compound  space group  functional  remark  result  experiment
LiPbI3  P3m1  HSE06  -  computed minimum direct band gap 2.75 eV  -
BiCuS2  Pnma  r²SCAN  -  computed minimum direct band gap 0.88 eV  band gap 1.65 eV (approximate value)
tetragonal rutile SnO2  -  HSE06  -  computed minimum direct band gap 2.84 eV; computed band gap with SOC 2.85 eV  band gap 3.5 eV (approximate), band gap 3.6 eV (bulk)
orthorhombic TmNdS3  Cmcm  HSE06  4f levels left out  computed minimum direct band gap 1.89 eV  -
tetragonal CaHBr  P4/nmm  r²SCAN  -  computed minimum direct band gap 4.62 eV  -
orthorhombic Ga5Ag5Te6S4  C222  HSE06  -  computed minimum direct band gap 1.29 eV  -
monoclinic Ba2NaRbF6  P21/c  r²SCAN  -  computed minimum direct band gap 6.87 eV  -
K2VO2(PO4)  P21212  r²SCAN  -  computed minimum direct band gap 3.39 eV  -